Within DFT-r2SCAN, a vanadium-for-La substitution in A-lanthanum sesquioxide (charge +2, atom: O with 5 La at 2.40 to 2.85 Å, 3.6 Å from the defect) is found to have a Bader charge of O (ground state) of -1.40 e and a change in the Bader charge of O (from the perfect crystal) of 0.04 e.
Within DFT-r2SCAN, the Sr_Hf-W_Hf associate in monoclinic hafnium(IV) oxide (charge 0, atom: O with 1 W at 1.83 Å, 1 Hf at 2.21 Å and 1 Sr at 2.49 Å, 1.8 Å from the defect) is found to have a Bader charge of O (ground state) of -1.11 e and a change in the Bader charge of O (from the perfect crystal) of 0.18 e.
Within r²SCAN on r²SCAN+rVV10 geometries, a surface O atom (bonded to 2 Al; 3.7 Å below the adsorbate-free surface's top heavy atom) beside reacted MeOH (split into CH3O (on Al) and H (on O)) on bare non-crystalline Al2O3 (adsorbed at a surface density of 0.90 × 10¹⁴ per cm²) (remark: one small patch, and a learned potential made the glass; other products may be lower) is found to have a Bader charge of O (ground state) of -1.63 e and a Bader charge of O (with the core hole, counting its charge) of -0.90 e.
The Ge_Ga-H_i associate in monoclinic gallium sesquioxide (charge 0, on the Ga site with 4 O at 1.84 to 1.87 Å, atom: O with 1 Ge at 1.85 Å and 2 Ga at 1.87 to 2.03 Å, 1.9 Å from the defect) was studied in DFT-r2SCAN, where its Bader charge of O (ground state) equals -1.29 e and its change in the Bader charge of O (from the perfect crystal) equals 0.01 e.
An O atom (in C2H3O2; bonded to C, and to Zr of the surface) of reacted acetic acid (split into C2H3O2 (on Zr) and H (on O)) on OH-terminated m-ZrO2(001) (7.5 bridging OH nm⁻²) (adsorbed at a surface density of 0.93 × 10¹⁴ per cm²) was studied in r²SCAN on r²SCAN+rVV10 geometries (remark: other products may be lower), where its Bader charge of O (ground state) equals -1.28 e, its Bader charge of O (with the core hole, counting its charge) equals -0.74 e and its adsorbate's gain of Bader electrons with the core hole (which overstates the charge transfer) equals 0.19.
Within r²SCAN on r²SCAN+rVV10 geometries, a surface O atom (bonded to H and Si, and to Ni of the adsorbate; 0.1 Å below the adsorbate-free surface's top heavy atom) beside the adsorbed product of the step O-H* + Ni(acac)2 → O-Ni(acac)* + Hacac on α-cristobalite SiO2(101) surface with 4.9 single silanol groups per nm² (adsorbed at a surface density of 0.61 × 10¹⁴ per cm²) (remark: the product may have lower forms) is found to have a Bader charge of O (ground state) of -1.47 e and a Bader charge of O (with the core hole, counting its charge) of -1.02 e.
The Zn_In-Zr_In associate in bixbyite diindium trioxide (charge 0, on the In site with 6 O at 2.18 Å and the In site with 6 O at 2.13 to 2.23 Å, atom: O with 2 In at 2.13 to 2.19 Å, 1 Zr at 2.14 Å and 1 Zn at 2.24 Å, 2.1 Å from the defect) was studied in DFT-r2SCAN, where its Bader charge of O (ground state) equals -1.32 e and its change in the Bader charge of O (from the perfect crystal) equals -0.03 e.
The La_Hf-Ta_Hf associate in ordered Hf0.5Zr0.5O2 (space group No. 7) (polar orthorhombic phase, Hf and Zr in alternate (001) planes, charge 0, atom: O with 1 Ta at 1.88 Å, 1 Zr at 2.22 Å and 1 La at 2.43 Å, 1.9 Å from the defect) was studied in DFT-r2SCAN, where its Bader charge of O (ground state) equals -1.23 e and its change in the Bader charge of O (from the perfect crystal) equals 0.09 e.
an extra O atom in amorphous Cu50Ta50 (in one cell, at the highest saddle of the easiest endless path, with nearby atoms Ta 1.98, Cu 2.02, Ta 2.06, Ta 2.18, Ta 2.46 Å away) was studied in DFT-r2SCAN (remark: a learned potential made the glass), where its Bader charge of O equals -1.29 e, its rough partial volume of O equals 7.9 Å³ and its largest displacement of a host atom (one of Cu) equals 0.54 Å.
F on O's site next to a vacancy of O in alpha-SnO (space group P4/nmm) (charge +1) was studied in DFT-r2SCAN, where its Bader charge of O (one atom 4.1 Å from the defect's centre) equals -1.32 e, its Bader charge of O (mean over 2 atoms 4.8 Å from the defect's centre) equals -1.31 e and its Bader charge of O (one atom 4.9 Å from the defect's centre) equals -1.31 e.
Within DFT-r2SCAN, the Li_Be-H_i associate in bromellite (beryllium monoxide) (charge state 0) is found to have a Bader charge of O (one atom 1.7 Å from the defect's centre) of -1.68 e, a Bader charge of O (one atom 1.8 Å from the defect's centre) of -1.54 e, a Bader charge of O (mean over 2 atoms 1.9 Å from the defect's centre) of -1.68 e, a Bader charge of Be (one atom 2.6 Å from the defect's centre) of 1.72 e, a Bader charge of O (one atom 2.7 Å from the defect's centre) of -1.72 e and a Bader charge of Be (mean over 3 atoms 2.7 Å from the defect's centre) of 1.72 e.
Within DFT-r2SCAN, the B_Mg-B_Mg associate in magnesium monoxide (space group No. 225) (charge state +2) is found to have a Bader charge of O (mean over 2 atoms 3.9 Å from the defect's centre) of -1.66 e and a Bader charge of Mg (mean over 2 atoms 4.1 Å from the defect's centre) of 1.66 e.
The Mg_Sc-N_O associate in cubic scandium sesquioxide (space group No. 206) (0 charge state, on the scandium site with 6 oxygen neighbors between 2.08 and 2.16 Å) was studied in DFT-r2SCAN, where its Bader charge of O (one atom 3.0 Å from the defect's centre, the higher in value of 2 sorts there) equals -1.01 e, its Bader charge of O (one atom 3.2 Å from the defect's centre) equals -1.38 e, its Bader charge of O (one atom 3.5 Å from the defect's centre) equals -1.42 e, its Bader charge of Sc (one atom 3.6 Å from the defect's centre) equals 2.07 e, its Bader charge of O (one atom 3.9 Å from the defect's centre) equals -1.36 e and its Bader charge of O (one atom 4.0 Å from the defect's centre) equals -1.36 e.
An O atom (in CO; bonded to C) of the adsorbed product of the step W(CO)6 → W(CO)5* + CO* on pristine Al(111) (adsorbed at a surface density of 0.91 × 10¹⁴ per cm²) was studied in r²SCAN on r²SCAN+rVV10 geometries (remark: the product may have lower forms), where its Bader charge of O (ground state) equals -1.10 e, its Bader charge of O (with the core hole, counting its charge) equals -0.72 e and its adsorbate's gain of Bader electrons with the core hole (which overstates the charge transfer) equals 1.14.
Within r²SCAN on r²SCAN+rVV10 geometries, a surface O atom (bonded to H and 3 Zn; 1.7 Å below the adsorbate-free surface's top heavy atom) beside reacted HF (split into F (on Zn) and H (on O)) on wurtzite ZnO(10-10) bearing 11.9 F per nm² after fluorination (adsorbed at a surface density of 0.75 × 10¹⁴ per cm²) (remark: the surface is metastable, as it has a lower form; other products may be lower) is found to have a Bader charge of O (ground state) of -1.28 e and a Bader charge of O (with the core hole, counting its charge) of -0.98 e.
Within DFT-r2SCAN, a vacancy of O next to a vacancy of O in rhombohedral LaAlO3 (space group R-3c) (charge +2, atom: O with 2 Al at 1.83 to 1.93 Å and 4 La at 2.60 to 2.84 Å, 2.6 Å from the defect) (remark: the vacancy's electrons may be shared out unevenly) is found to have a Bader charge of O (ground state) of -1.58 e and a change in the Bader charge of O (from the perfect crystal) of -0.03 e.
Within r²SCAN on r²SCAN+rVV10 geometries, an O atom (in C5H2F6O2; bonded to C, and to Ge of the surface; accepting an H bond from O) of reacted hexafluoroacetylacetone (enol) (turned into C5H3F6O3 (with OH from the slab, on Ge)) on (OH + H)/Ge(100)-(2×1) (one pair per dimer, all OH on one side of the row) (adsorbed at a surface density of 0.78 × 10¹⁴ per cm²) (remark: other products may be lower) is found to have a Bader charge of O (ground state) of -1.19 e, a Bader charge of O (with the core hole, counting its charge) of -0.73 e and an adsorbate's gain of Bader electrons with the core hole (which overstates the charge transfer) of 0.34.
Within DFT-r2SCAN, La on Ca's site next to O on F's site in CaF2 (space group Fm-3m) (charge 0, atom: O with 1 La at 2.17 Å, 3 Ca at 2.31 Å and 3 F at 2.81 to 2.82 Å, part of the defect) is found to have a Bader charge of O (ground state) of -1.39 e.
Within DFT-r2SCAN, the Ge_Y-Ge_Y associate in cubic yttrium sesquioxide (space group No. 206) (-2 charge state, on two yttrium sites, one coordinated by 6 O at 2.25 to 2.33 Å and the other by 6 O at 2.28 Å) is found to have a Bader charge of O (one atom 1.7 Å from the defect's centre) of -1.40 e, a Bader charge of O (one atom 1.9 Å from the defect's centre) of -1.40 e, a Bader charge of O (one atom 2.7 Å from the defect's centre) of -1.43 e, a Bader charge of Y (one atom 2.8 Å from the defect's centre) of 2.20 e, a Bader charge of O (one atom 3.0 Å from the defect's centre) of -1.43 e and a Bader charge of Y (one atom 3.2 Å from the defect's centre) of 2.21 e.
Within r²SCAN on r²SCAN+rVV10 geometries, a surface O atom (bonded to Ti; accepting 2 H bonds from O; 0.2 Å below the adsorbate-free surface's top heavy atom) beside reacted 1,3-dimethylimidazol-2-ylidene (turned into C5H9N2 (with H from the slab, with no bond to the surface)) on hydroxylated anatase TiO2(001), with 4.7 terminal OH per nm² (coverage 0.78 per nm²) (remark: the real surface's full reconstruction is left out; other products may be lower) is found to have a Bader charge of O (ground state) of -1.07 e and a Bader charge of O (with the core hole, counting its charge) of -0.67 e.
Within r²SCAN on r²SCAN+rVV10 geometries, an O atom (bonded to C and Sn, and to Cu of the surface; one of 2 alike) of intact adsorbed Sn(OMe)4 on bare Cu(111) (coverage 1.14 per nm²) (remark: partly dissociated, with a bond stretched by over 18%) is found to have a Bader charge of O (ground state) of -1.18 e, a Bader charge of O (with the core hole, counting its charge) of -0.74 e, an adsorbate's gain of Bader electrons with the core hole (which overstates the charge transfer) of 0.58 and a range of the initial-state O 1s shifts over the like atoms (highest less lowest) of 0.21 eV.